* RbNaV2O6 (space group C2/c): HSE06 calculated Eg 4.86 eV
* Mg2NI (space group I-42d): r2SCAN calculated Eg 2.59 eV
* Li2CuMn3O8 (space group Cm): r2SCAN calculated Eg 0.00 eV
* BePO2N (space group Cc): HSE06 calculated Eg 7.95 eV
* zinc germanium nitride (space group P-4m2): HSE06 calculated Eg 2.50 eV [experiment: ZnGeN2 (Pna21): band gap 3.4 eV (photoluminescence)]
* Ba2PbTiO5 (space group P4mm): r²SCANh calculated Eg 2.44 eV
* Nb2Os (space group I4/mmm): r2SCAN calculated Eg 0.00 eV
* CsTl3Cl4 (space group P4/mmm): HSE06 calculated Eg 3.32 eV
* ZrTaB4 (space group P6/mmm): PBE calculated Eg 0.00 eV
* Rb2GeTeO6 (space group P-31c): r²SCAN+rVV10 calculated Eg 3.52 eV
* C8H6O4S2 (space group P-1): r²SCAN+D4 calculated Eg 1.90 eV
* Na2CdS2 (space group Ibam): r²SCANh calculated Eg 2.86 eV
* Rb2InH2(BH4) (space group P21/m): DD-RSH-CAM with spin-orbit coupling calculated Eg 2.29 eV
* Mn3SiN4 (space group P21): r2SCAN calculated Eg 0.00 eV
* scandium oxyfluoride (space group Pca21): HSE06+D3 calculated Eg 6.94 eV
* Mg4TeSe2S (space group I-42m): DD-RSH-CAM with spin-orbit coupling calculated Eg 4.10 eV